First-principles data

When (110)-twinned MnP-type NiSi with Si replaced by Al at the twin boundary (boundary loaded with 1.47 solute atoms per nm²) is calculated with DFT-r2SCAN, the shortest Al–Ni interatomic distance is 2.39 angstrom, the shortest Al–Si interatomic distance is 2.52 angstrom, the q_Bader(Al solute) is 2.02 e and the Δδ_n (normal expansion, relative to clean GB) is 0.00 angstrom.
When an O atom (neighbours Zn at 1.95 Å (which has 4 O), In at 2.06 Å (5 O), In at 2.16 Å (5 O), In at 2.64 Å (6 O)) in amorphous phase of In-Ga-Zn-O with 2:1:2 cation stoichiometry (pristine, quenched model 4) is calculated with LAK ΔSCF on r²SCAN geometries (remark: not checked against measurements; a learned potential made the glass), the O 1s BE shift vs. mean O BE of the defect-free film is 0.15 eV.
When the gas-phase ion-pair formation e⁻ + Ni(CO)(PMe3) → Ni(PMe3)⁻ (as loosely held pieces) + CO⁺ + e⁻ is calculated with ωB97M-V//ωB97X-D3(BJ) (remark: not checked against measurements; the double hybrid and the other functionals disagree), the thermochemical onset at 0 K is 15.99 eV.
When the reaction AlH2(Me-amd)* → AlH2* + Me-amd* on Ni(111) (Me-amd: N,N'-dimethylacetamidinate) is calculated with harmonic transition-state theory on optB88-vdW//rev-vdW-DF2 (remark: the same calculation in rev-vdW-DF2 missed its lab check on barriers; a reactant or product has no intact minimum; further bonds break past the saddle), the log10 of the forward rate constant in s⁻¹ at 200 °C is 4.2, the log10 of the forward rate constant in s⁻¹ at 300 °C is 5.8, the log10 of the forward rate constant in s⁻¹ at 400 °C is 6.9 and the log10 of the fraction of gas-phase collisions with the surface that lead to reaction at 300 °C is 0.0.
When gaseous ZrCl2(NMe2)2 (name: dichlorobis(dimethylamido)zirconium) is calculated with ωB97M-V//ωB97X-D3(BJ), the proportion of N 2p character in the vertically ionised molecular orbital is 64 %, the proportion of H 1s character in the vertically ionised molecular orbital is 16 %, the proportion of Zr 4d character in the vertically ionised molecular orbital is 9 %, the proportion of Cl 3p character in the vertically ionised molecular orbital is 6 % and the root-mean-square radius of the orbital emptied on vertical ionisation is 1.7 angstrom.
We ran optB88-vdW//rev-vdW-DF2 on Al(N(CH3)2)Cl2 adsorbed on Al-terminated γ-TiAl(110) (remark: the same calculation in rev-vdW-DF2 missed its lab check) and found that its adsorption energy, with more negative values meaning stronger binding is -2.47 eV and its ΔE_form, energy zero set by solid Al and CH4, NH3, HCl and H2 gases is -3.30 eV.
We ran B2GP-PLYP-D3(BJ)//ωB97X-D3(BJ) on gaseous Ni(OAc)2 (name: bis(acetato)nickel) (remark: not checked against measurements; a ground state's spin is unsure; spin-contaminated; an electronic state is unsure) and found that its AIE is 9.05 eV.
We ran DD-r²SCAN + one-dimensional multiphonon theory with HSE06 coupling on interstitial F in InGaZnO4 [P2/m] (with its cations ordered, net spin 3 μB at charge +2 and 2 μB at charge +1, in a metastable form at charge +1) (remark: the same atoms are lower as another defect; from an extrapolated curve; such values missed their lab check badly, and real capture can be far faster) and found that its direct nonradiative multiphonon hole capture cross section at T = 300 K, initial charge state +1 is 6.8e-19 cm².
When the gas-phase ligand-transfer reaction leading from NbF5 + Al(N(CH3)2)3 to Nb(N(CH3)2)F4 + Al(N(CH3)2)2F is calculated with ωB97X-D3(BJ), the newly formed Nb–N bond distance in product 1 is 1.90 angstrom, the Mayer bond order of the new Nb-N bond in the first product is 1.15, the Hirshfeld partial charge on the Nb atom of the first product is 1.03 e, the Al-F bond length in the second product (bond formed by the reaction) is 1.66 angstrom, the MBO(Al–F) for the new bond in the second product is 1.05 and the Al Hirshfeld charge (product 2) is 0.64 e.
We ran r²SCAN+rVV10 on the reaction O-H* + MoO2Cl2 → O-MoO2Cl* + HCl at a full inhibitor layer of butyltrihydroxysilane (bound by Si(nBu)(OH)3 + H* → SiC4H11O2* + H2O; 2.8 per nm²) on amorphous SiO2 with 4.1 OH/nm² (in-plane cell area 1.45 nm²) (remark: an unconfirmed saddle; one patch of a glass that a learned potential made; the slab has a lower form) and found that its Bader charge on the reacting O atom in the transition state is -1.44 e, its Bader charge on the reacting H atom in the transition state is 0.50 e, its Bader charge on the reacting Mo atom in the transition state is 2.59 e and its Bader charge on the reacting Cl atom in the transition state is -0.53 e.
We ran r²SCAN+rVV10 on the reaction Si-F + HCl → Si-Cl + HF of one molecule with one Si-F bond in F-doped silicon oxide (SiOF) with 7 at.% F (amorphous Si36F8O68 model) (at one 1.58 Å bond picked for a low transition state, with the attacked Si bonded to F at 1.58, O at 1.60, O at 1.61 and O at 1.61 Å, and the leaving F to 1 Si, at the transition state) (remark: the glass is a bond-switching model) and found that its partial-Hessian imaginary frequency (remaining host atoms fixed) is 427 cm-1, its Si(attacked)–F(leaving) distance is 1.84 angstrom, its Si···Cl separation of the attacked centre and the guest molecule's Cl is 2.42 angstrom, its Cl–H distance (Cl from the molecule, H the transferred atom) is 1.50 angstrom and its interatomic distance between the departing F and the migrating H is 1.19 angstrom.
We ran ωB97M-V//ωB97X-D3(BJ) on the gas-phase dissociation BMe2Br → BMeBr + CH3 (remark: not checked against measurements) and found that its D_0 is 4.56 eV.
We ran PBE0-D3(BJ) on the gas-phase reaction Lu(NEtMe)3 → LuH(NEtMe)2 + MeN=CHMe (remark: not checked against measurements; the saddle lies below the separated products) and found that its ΔH‡ (298 K), one step is 85.4 kJ mol⁻¹ and its entropy change from reactants to transition state at 298 K and 1 bar, one step is 2 J/(mol K).
When an inhibitor layer of ethanol (bound by EtOH → C2H5O* + H*) on pristine C54-TiSi2(001) (in-plane cell area 1.57 nm²) is calculated with r²SCAN+rVV10 (remark: this method missed its lab check on layers' densities and losses; the slab has a lower form), the full-layer coverage, until sites run out or further molecules gain over 1.2 eV less than the first is 5.1 molecules per nm².
When a slab model of the orthorhombic Pca21 Hf0.5Zr0.5O2 (101) surface (free-standing, 4 cation layers) (polarization along c, alternating Hf and Zr planes, 1 F⁻ adsorbed on the positive surface and as many O replaced by F on the negative surface per 37 Å² cell) is calculated with r²SCAN+rVV10 (remark: not checked against measurements), the mean bond length in cation plane 1 from the P+ surface is 2.053 angstrom, the mean bond length in cation plane 2 from the P+ surface is 2.156 angstrom, the mean bond length in cation plane 3 from the P+ surface is 2.147 angstrom and the mean bond length in cation plane 4 from the P+ surface is 2.022 angstrom.
When an isolated system of one neutral argon atom and one neutral ruthenium atom (lowest state found, E(AB) − E(A) − E(B)) is calculated with scalar-relativistic LDA (remark: not checked against measurements), the pair interaction energy at an interatomic distance of 1.2 Å is 44.89 eV, the pair interaction energy at an interatomic distance of 1.3 Å is 29.04 eV, the pair interaction energy at an interatomic distance of 1.4 Å is 18.78 eV, the pair interaction energy at an interatomic distance of 1.5 Å is 12.06 eV, the pair interaction energy at an interatomic distance of 1.6 Å is 7.599 eV and the pair interaction energy at an interatomic distance of 1.8 Å is 2.648 eV.